{"formula": "Cu₃Ni₃Sn₂", "sg": "Pm", "case": "-1.5% uniaxial deformation along [001]", "xc": "MACE-MPA-0 (machine-learned potential)", "volume [Å3/atom]": 13.5}
{"formula": "Ba₂O₆TiZr", "sg": "P4/mmm", "case": "-2% uniaxial deformation along [110]", "xc": "PET-MAD-S 1.6 (machine-learned potential)", "strain energy Es [meV atom⁻¹]": 4.443, "uniaxial normal stress (compression negative) [GPa]": -5.215}
{"formula": "Co₃GeRuSi₃", "sg": "R3", "xc": "r²SCAN+rVV10", "remark": "doubtful: it includes the strain energy of another functional's geometry", "ΔHf [eV/atom]": -0.41}
{"formula": "FePd", "sg": "Pm3̄m", "xc": "MACE-MPA-0 (machine-learned potential)", "remark": "not the ground state", "c11 [GPa]": 97.25, "c12 [GPa]": 172.5, "c44 [GPa]": 92.27}
{"formula": "cubic perovskite O₃SrZr", "xc": "PBEsol", "electron effective mass m* [m_0]": 0.49}
{"formula": "ordered Ta₀.₅Nb₀.₅P", "sg": "Pc", "case": "(001) in-plane biaxial strain of -2%", "xc": "PBEsol", "longest Ta–X distance (X = first-shell neighbor) [Å]": 2.505, "out-of-plane strain normal to (001) [%]": 1.901}
{"formula": "Co₂Cu₃", "sg": "R3̄m", "case": "(0001) in-plane biaxial strain of +1.5%", "xc": "PBEsol", "magnetization M [Bohr magnetons per atom]": 0.62}
{"formula": "ordered SnS₀.₅Se₁.₅", "case": "freestanding sheet, same cell size and shape as Mo₂SSe₃", "xc": "RPBE", "remark": "doubtful", "WF [eV]": 5.41}
{"formula": "delafossite CoO₂Pt", "case": "(0001) in-plane biaxial strain of -1.5%", "xc": "PBE", "volume [Å3/atom]": 10.3}
{"formula": "marcasite-type RuSb₂", "case": "+2.4% biaxial strain in (001), no Poisson relaxation", "xc": "PET-MAD-S 1.6+D3(BJ) (machine-learned potential)", "remark": "without LO-TO splitting", "highest phonon wavenumber at q = 0 (without LO–TO splitting) [cm-1]": 220}
{"formula": "FeMnNi", "sg": "P3m1", "xc": "PBE", "density of states within about 0.2 eV of the Fermi energy [states/eV per atom]": 1.328, "Fermi-surface average of vF [10⁵ m/s]": 2.704}
{"formula": "AsPZn₃", "sg": "Cmme", "xc": "PET-MAD-S 1.6 (machine-learned potential)", "lowest zone-center optical phonon frequency (negative if imaginary) [cm-1]": -44.09}
{"formula": "ordered Ge₁.₅Si₁.₅N₄", "sg": "P6̄", "case": "+1.5% uniaxial deformation along [11̄00]", "xc": "PET-OMat-S (machine-learned potential)", "strain energy Es [meV atom⁻¹]": 2.062, "uniaxial normal stress (compression negative) [GPa]": 3.870}
{"formula": "ZrGeN2", "sg": "P4/mmm", "xc": "PBE", "remark": "without LO-TO splitting", "highest phonon wavenumber at q = 0 (without LO–TO splitting) [cm-1]": 419}
{"formula": "Co2NiSi6", "sg": "I4/mmm", "case": "+1% biaxial strain in the (100) plane", "xc": "PET-OMat-S (machine-learned potential)", "volume [Å3/atom]": 13.0}
{"formula": "CMgNi₃", "sg": "Pm3̄m", "xc": "PBEsol", "density of states within about 0.2 eV of the Fermi energy [states/eV per atom]": 0.884}